Compound  Case  Theory  Shortest bond length Hf-O [Å]  Longest bond length Hf-O [Å]  Bond length Hf-N (to the adsorbate) [Å]
clean monoclinic HfO₂(1̄11) slab  surface Hf atom (bonded to 6 O, and to N of the adsorbate; 1.1 Å below the adsorbate-free surface's top heavy atom) beside intact adsorbed aniline, areal coverage of 0.76 per square nanometer  r²SCAN+rVV10  2.07  2.29  2.44